When Ta3Mn8Hg (space group Cm) is calculated with PBE, the a-axis lattice constant is 8.305 Å, the cell parameter along the b axis is 4.815 Å, the cell length c is 7.977 Å and the conventional unit cell angle β is 90.10 degrees.

When Na2Nb3S6 (space group R32, no. 155) (uniaxial strain ε = +2% along [0001]) is calculated with PBEsol, the a-axis lattice constant is 5.772 Å, the cell length c is 44.04 Å, the density is 4.055 g/cc, the average nearest-neighbor distance ⟨d_NN⟩ is 2.539 Å, the distance from niobium to the closest atom in its first coordination shell is 2.465 Å and the maximum distance from Nb to its first-shell neighbors is 2.477 Å.

When GaAlN2 (space group R3m) (+3% biaxial strain in the (11-20) plane) is calculated with PBEsol, the a-axis lattice constant is 3.199 Å, the cell length c is 15.83 Å, the density is 4.529 g/cc, the average nearest-neighbor distance ⟨d_NN⟩ is 1.932 Å, the distance from nitrogen to the closest atom in its first coordination shell is 1.922 Å and the maximum distance from N to its first-shell neighbors is 2.003 Å.

When Ir2PtNiSi4 (space group Pm, no. 6) is calculated with PBE, the a-axis lattice constant is 5.370 Å, the cell parameter along the b axis is 3.520 Å, the cell length c is 6.049 Å, the density is 10.90 g/cc, the average nearest-neighbor distance ⟨d_NN⟩ is 2.397 Å and the conventional unit cell angle β is 90.39 degrees.

We ran r2SCAN on LaYIn2O6 (space group P3m1) (at 3 GPa) and found that its a-axis lattice constant is 3.641 Å, its cell length c is 11.59 Å, its density is 6.904 g/cc, its average nearest-neighbor distance ⟨d_NN⟩ is 2.256 Å, its distance from oxygen to the closest atom in its first coordination shell is 2.155 Å and its maximum distance from O to its first-shell neighbors is 3.135 Å.

When SnCd2F6 (space group I4/mmm, no. 139) is calculated with PBE, the a-axis lattice constant is 3.951 Å, the cell length c is 17.02 Å, the density is 5.719 g/cc and the average nearest-neighbor distance ⟨d_NN⟩ is 2.410 Å.

When Sr2LaCr3O8 (space group P4/mmm, no. 123) is calculated with PBE+U, the a-axis lattice constant is 3.956 Å and the cell length c is 11.85 Å.

We ran PBE on Mn3GaN (space group Pm-3m) and found that its a-axis lattice constant is 3.769 Å, its density is 7.709 g/cc and its average nearest-neighbor distance ⟨d_NN⟩ is 2.041 Å. In experiments on Mn3GaN (Pm-3m), a = 3.903 Å (perovskite type, powder, 293 K).

We ran PBEsol on IGZO (space group R3m, no. 160) and found that its a-axis lattice constant is 3.318 Å, its cell length c is 25.80 Å, its density is 6.359 g/cc, its average nearest-neighbor distance ⟨d_NN⟩ is 1.985 Å, its distance from zinc to the closest atom in its first coordination shell is 1.971 Å and its maximum distance from Zn to its first-shell neighbors is 1.996 Å. When InGaZnO4 (amorphous) is measured, the density is 5.9 g/cm³ (film, X-ray reflectivity).

When InGa2PBi2 (space group I-4m2, no. 119) is calculated with PBEsol, the a-axis lattice constant is 4.318 Å, the cell length c is 18.82 Å, the density is 6.656 g/cc, the average nearest-neighbor distance ⟨d_NN⟩ is 2.617 Å, the distance from gallium to the closest atom in its first coordination shell is 2.482 Å and the maximum distance from Ga to its first-shell neighbors is 2.705 Å.

When PbSrSn2O6 (space group P4/mmm, no. 123) is calculated with PBEsol, the a-axis lattice constant is 4.070 Å, the cell length c is 8.140 Å, the density is 7.739 g/cc and the average nearest-neighbor distance ⟨d_NN⟩ is 2.200 Å.

We ran PBEsol on Ga4AlP4As (space group R3m, no. 160) and found that its a-axis lattice constant is 3.880 Å, its cell length c is 47.52 Å, its density is 4.057 g/cc and its average nearest-neighbor distance ⟨d_NN⟩ is 2.365 Å.

When Ni3Ag3Sn2 (space group Pmm2, no. 25) (ε_biax = +1% in the (010) plane) is calculated with PBEsol, the a-axis lattice constant is 4.477 Å, the cell parameter along the b axis is 5.603 Å, the cell length c is 4.897 Å, the density is 9.963 g/cc, the average nearest-neighbor distance ⟨d_NN⟩ is 2.704 Å and the distance from nickel to the closest atom in its first coordination shell is 2.625 Å.

We ran PBEsol on Na4Br3Cl (space group Pm-3m, no. 221) and found that its a-axis lattice constant is 5.862 Å, its density is 3.027 g/cc, its average nearest-neighbor distance ⟨d_NN⟩ is 2.931 Å, its distance from sodium to the closest atom in its first coordination shell is 2.931 Å and its maximum distance from Na to its first-shell neighbors is 2.931 Å.

We ran PBE on hafnium titanate (space group Pnc2, no. 30) (ε_biax = +1.2% in the (001) plane) and found that its a-axis lattice constant is 5.137 Å, its cell parameter along the b axis is 4.846 Å, its cell length c is 5.662 Å, its density is 6.841 g/cc, its average nearest-neighbor distance ⟨d_NN⟩ is 1.936 Å and its distance from oxygen to the closest atom in its first coordination shell is 1.871 Å. In experiments on unstrained HfTiO4 (Pbcn), the density is 7.21 g/cm³.

We ran PBE on Pt3Pd2Ni3Si4 (space group Pm, no. 6) (uniaxial strain ε = +1.5% along [001]) and found that its a-axis lattice constant is 6.288 Å, its cell parameter along the b axis is 3.558 Å, its cell length c is 7.288 Å, its density is 11.06 g/cc, its average nearest-neighbor distance ⟨d_NN⟩ is 2.354 Å and its distance from silicon to the closest atom in its first coordination shell is 2.220 Å.